Compound	Space group	Functional	Magnetic anisotropy energy density K calculated self-consistently with r²SCAN [MJ/m³]	Self-consistent r2SCAN magnetic anisotropy energy per magnetic atom [meV]
FeCo3Ni3	I4mm, No. 107	r2SCAN with spin-orbit coupling, self-consistent	-0.48	-0.032